Calculated properties

Crystal, Symmetry, Functional, Remark, Calculated direct band gap [eV]
InGaAl3N5, R3m, CAM-B3LYP, "doubtful: the k-mesh, or the interpolation on it, may be too coarse", 6.404